p(2×2) asymmetric-dimer reconstruction of clean Si(100), C atom (in C2H5; bonded to 2 H and C, and to Si of the surface) of reacted GaEt3 (split into C4H10Ga (on Si) and C2H5 (on Si)), coverage 0.85 per nm² by r²SCAN ΔSCF on r²SCAN+rVV10 geometries (remark: not checked against measurements; other products may be lower) → core-level C 1s binding-energy shift (relative to C bonded to 2 H, C and Ga in gaseous GaEt3) -0.27 eV, initial-state part of the C 1s shift (relative to C bonded to 2 H, C and Ga in gaseous GaEt3) 1.37 eV, final-state (screening) part of the C 1s shift (relative to C bonded to 2 H, C and Ga in gaseous GaEt3) -1.64 eV
hexafluoroacetylacetone (enol) adsorbed on amorphous InGaZnO4 with 6.9 OH per nm², coverage 0.86 per nm², reacted: split into C5HO2F6 (on Ga) and H (on O), 1 O-H bond opened by RPBE-D3//r²SCAN+rVV10 (remark: not checked against measurements; one small patch, and a learned potential made the glass; the surface is metastable, as it has a lower form; other products may be lower) → reactive adsorption energy from the gas (negative if exothermic) -1.53 eV
hexagonal gallium nitride, Ca on the Ga site, charge -1 by r²SCAN (remark: such values missed their lab check) → initial-state N 1s binding-energy shift from the perfect crystal (mean over 3 atoms 2.2 Å from the defect's centre, the lower in value of 2 sorts there) -1.43 eV, initial-state N 1s binding-energy shift from the perfect crystal (one atom 2.2 Å from the defect's centre, the higher in value of 2 sorts there) -1.32 eV, initial-state N 1s binding-energy shift from the perfect crystal (one atom 3.1 Å from the defect's centre) -0.20 eV
ordered In<sub>0.75</sub>Al<sub>0.25</sub>As (P-43m, No. 215), interstitial C atom, an ordered alloy, in the growth that favours it most, with chemical potentials relative to the elements of 0 eV for C by r²SCAN+rVV10 with HSE06 band edges (remark: a lower state may be missing; not checked against measurements) → formation energy with Fermi level at valence band top (charge +2) 3.77 eV, formation energy with Fermi level at valence band top (charge +1) 3.90 eV, formation energy with Fermi level at valence band top (charge 0) 4.53 eV, formation energy with Fermi level at valence band top (charge -1) 5.70 eV, formation energy with Fermi level at valence band top (charge -2) 7.53 eV, formation energy with Fermi level in mid gap 4.41 eV